Computed values

TbCrTeO6 (P-31c)
functional: r2SCAN+U
atomic volume: 12 Å³/atom

tetragonal Fe2B(112) surface
functional: DFT-r2SCAN
vacuum work function: 4.0 eV
observed: Fe2B (I4/mcm): work function 3.3 eV

K2Ti2O5 (C2/m)
functional: DFT-r2SCAN
electron polaron level depth (E_CBM − ε_pol): 1.40 eV
EST (electron): 0.51 eV
Ti-centered electron polaron level depth: 1.40 eV

Mg15WSi16O48 (Cm)
functional: DFT-r2SCAN
atomic volume: 8 Å³/atom

Bi2WO6 (Aea2), (110) surface
functional: DFT-r2SCAN
surface energy γ: 0.7 J m-2

Ba5In2Bi6(120) surface (Pbam)
functional: DFT-r2SCAN
r²SCAN adsorption energy E_ads of molecularly adsorbed H2O: -0.88 eV

MgGa2SiAs4 (I-42m)
functional: DFT-r2SCAN
shear modulus μ: 39 GPa
elastic modulus: 99 GPa

Cu8Os(BC2N2)(BC4N4)7(CN)N (P1)
functional: DFT-r2SCAN
calculated energy gap: 0.7 eV

BaSr23Zr4O32 (Cmmm)
functional: r2SCAN0
formation enthalpy: -3.2 eV atom⁻¹

LaPd2Si2 (I4/mmm)
functional: DFT-r2SCAN
magnetization M: 0.0 μB/atom

Li8TaNb7O24 (R3), Rh_Ta
functional: the study of a defect (r2SCAN, along one configuration coordinate)
full width at half maximum of the defect emission at 300 K: 0.59 eV
defect electron-phonon coupling strength (Huang-Rhys S): 8.1

PmAgBi2 (P4/nmm)
functional: r2SCAN+rVV10
bulk modulus K: 66 GPa

Sr4Hf3GeO12(1-12) surface (P-1)
functional: DFT-r2SCAN
surface energy γ: 1.4 J m-2

ordered Bi2Te2.5Se0.5 (C2/m)
functional: DFT-HSE06
remark: without spin-orbit coupling
calculated energy gap: 0.1 eV

Li3UO4 (I4/mmm)
functional: r2SCAN+U
magnetization M: 0.0 μB/atom

Sc3AsS2(010) surface (Immm)
functional: DFT-r2SCAN
surface energy γ: 0.7 J m-2

cassiterite (SnO2), gap: G0W0, wavelength: 589, thickness: 500
functional: DFT-r2SCAN
calculated Kane energy EP of the lowest direct interband transition: 0.00 eV

Y3Mg2Cu3 (P63/mcm)
functional: DFT-r2SCAN
magnetization M: 0.0 μB/atom

Be2GeSiN4 (I-4), Li_Be
functional: the study of a defect (r2SCAN, against HSE06's band edges, with one trapped carrier's self-interaction removed)
defect formation energy at mid-gap under the most favorable growth conditions: 1.35 eV

spinel Co3S4, N_i
functional: DFT-r2SCAN
N binding energy (one added atom): -2.43 eV
volume change on inserting one N atom: 6.1 Å³
change in the cell's net magnetic moment due to a single nitrogen interstitial: 1 Bohr magnetons

Ca2Zn5Ge3 (Ibam)
functional: r2SCAN+rVV10
bulk modulus K: 72 GPa

CaZrP2 (I41/amd)
functional: DFT-r2SCAN
area-weighted mean surface energy from the Wulff construction: 0.66 J m-2
Wulff area fraction of the main facet family: 57 %
flatness of the equilibrium crystal shape: 1
elongation of the Wulff polyhedron: 1.31
sphericity (Wulff construction): 0.84
formation energy ΔEf for a 5 nm crystallite: -1.282 eV atom⁻¹

Ti3W13(110) surface (Pm-3m)
functional: DFT-r2SCAN
surface energy γ: 3.2 J m-2

CsNi2Se2 (I4/mmm)
functional: r2SCAN+rVV10
remark: the magnetic order is undecided
max. atomic moment: 0.99 Bohr magnetons
magnetisation μ0M: 0.25 T
abs(P(EF)): 44 %
ferromagnetic stabilization energy relative to the lowest competing magnetic order: 1.5 meV per magnetic atom